First-principles data

## bare TiN(100), inhibitor layer of 1,3-dimethylimidazol-2-ylidene (bound by IMe → C5H7N2* + ½ H2), 1.78 nm² cell, 0.6 molecules per nm²
r2SCAN+rVV10 results
work function (WF): 2.46 eV

## adlayer of atomic N on Mo/N-terminated β-Mo2N(001), 1.08 nm² cell
rev-vdW-DF2 results
remark: lies above a mixture of thinner and denser layers in rev-vdW-DF2
WF at 3.7 per nm²: 4.19 eV
Bader net charge per adsorbed species (mean) at 3.7/nm²: -1.36 e

## cubic AlRu (#221), self-supporting film (orientation (110), thickness 2.95 nm), 14 atomic layers
PBEsol on rescaled r2SCAN geometries results
remark: this method missed its lab check on elements' work functions
WF: 4.82 eV

## S adsorbed on clean Ni(100), coverage 12.5 nm⁻², 0.96 nm² cell
r2SCAN+rVV10 results
remark: a rebuilt layer, which a real surface needn't reach; this coverage is unstable against its neighbours, or a lower structure was missed; this method missed its lab check on level shifts
surface work function: 5.45 eV
work function change relative to the unmodified surface: 0.40 eV